Na3Mn4N4 (No. 123)
functional: DFT (r2SCAN)
magnetic moment: 0.00 μB/atom

KCuFeSe2 (No. 119)
functional: DFT (r2SCAN)
formation energy: -0.69 eV/atom